DFT results

| crystal | symmetry | case | functional | result |
|---|---|---|---|---|
| Pb₅S₃Se₂ | Imm2 | (100) face, 4.3 Å film | DFT (PBE) | ionization potential 4.75 eV |
| C49 HfSi2 | Cmcm | (001) surface, 5.5 Å film | DFT (PBEsol) | surface energy 1.86 J/m² |